{"formula": "MgCoGa₂", "case": "(010)-oriented film, approximately 7 Å thick, indexed in the ordered unit cell, with In on the outermost Ga sites", "xc": "DFT (LDA)", "density of states within about 0.2 eV of the Fermi energy [states/eV per atom]": 0.658}
{"formula": "tetragonal ScZr₄N₅", "sg": "I4/m, #87", "case": "(110) slab, 5.1 Å thick", "xc": "DFT (LDA)", "density of states within about 0.2 eV of the Fermi energy [states/eV per atom]": 0.286}